First-principles data

Q: What does DFT-r2SCAN give for Be3Zn4S5Se2 [R3m, #160] ([1-100]–[0001] shear strain: +4.5%)?
A: The hole eff. mass (directional harmonic avg.) is 0.512 m₀, the strain energy is 4.147 meV per atom and the shear stress component is 1.641 GPa.

Q: What does PET-OMat-S (machine-learned potential) give for WSn4C5 [P3m1]?
A: The enthalpy of formation is 0.81 eV atom⁻¹.

Task: estimate the PET-OMat-S (machine-learned potential) result for the lanthanum cobalt copper germanide La2CoCuGe2 [P-6m2, #187].
Answer: enthalpy of formation -0.60 eV atom⁻¹

Q: What does rev-vdW-DF2 give for Sn3Br4I2 [P-3m1, #164]?
A: The hole eff. mass (directional harmonic avg.) is 1.231 m₀.

Task: estimate the DFT-PBEsol result for CeRuAsO [P4/nmm, #129].
Answer: elastic tensor component C13 84.73 GPa, elastic tensor component C33 132.6 GPa, elastic tensor component C44 64.54 GPa, largest on-site spin moment 0.508 μ_B, Poisson's ratio (Hill) 0.267 and aggregate compressional wave velocity V_P 4.963 km s⁻¹

Q: What does r2SCAN+D3(BJ) give for B7NAs6 [I-4m2, #119]?
A: The CBM effective mass is 0.32 m₀.

Q: What does PET-OMAD-S (machine-learned potential) give for the rubidium mercury thallium chloride RbHgTlCl6 [P312, #149]?
A: The elastic tensor component C44 is 6.03 GPa, the Poisson's ratio (Hill) is 0.372, the aggregate compressional wave velocity V_P is 2.250 km s⁻¹, the shear sound speed (polycrystalline) is 1.017 km s⁻¹ and the Debye temperature from elastic constants is 107.4 K.

Q: What does DFT-r2SCAN give for Nb3Si5C8 [P3m1]?
A: The computed energy gap is 0.00 eV.

Task: estimate the DFT-HSE06 result for intermetallic Co2PdPtNi8 [C2/m, #12].
Answer: computed energy gap 0.00 eV

Q: What does revTPSS give for LaCo2SiN [Cmcm, #63]?
A: The computed energy gap is 0.00 eV.

Task: estimate the PET-OMAD-S (machine-learned potential) result for YScCTe [P63mc, #186].
Answer: enthalpy of formation -0.93 eV atom⁻¹

Task: estimate the WC result for the potassium gold hydride KAuH3 [I4/mmm, #139].
Answer: enthalpy of formation -0.21 eV atom⁻¹

Task: estimate the DFT-r2SCAN result for Ga3Al2N4P [R3m, #160] (at a pressure of 3 GPa).
Answer: volumetric strain -1.792 %

Task: estimate the PBEsol+D3 result for CdS (cadmium sulfide) [R-3m, #166] (remark: doubtful: it relaxed to a cell whose proportions differ from the given one's by over 8%).
Answer: computed energy gap 0.60 eV
In experiments on CdS (phase not stated), the band gap is 2.4 eV (direct, bulk).

Q: What does r2SCAN+D3(BJ) give for NbNO2F6 [C2/m, #12] (at a pressure of 1 GPa) (remark: doubtful)?
A: The computed energy gap is 4.25 eV.

Q: What does LDA+U give for the bismuth chromium fluoride BiCrF6 [R-3, #148]?
A: The largest on-site spin moment is 2.811 μ_B.